{"formula": "ZrVS4", "sg": "C2/m", "xc": "r²SCAN+rVV10", "Φ_monolayer [eV]": 6.25, "net moment μ_net of the free-standing layer [μB per formula unit]": 1, "out-of-plane distance between a layer's outermost nuclei [Å]": 2.94, "layer strain upon isolation from the bulk [%]": 0.0, "d_interlayer (bulk) [Å]": 5.79}
{"formula": "Ta₂WTe₆", "sg": "C2/m, #12", "xc": "r²SCAN+rVV10", "Φ_monolayer [eV]": 4.78, "out-of-plane distance between a layer's outermost nuclei [Å]": 4.03, "d_interlayer (bulk) [Å]": 7.04, "shortest interlayer contact [Å]": 3.79}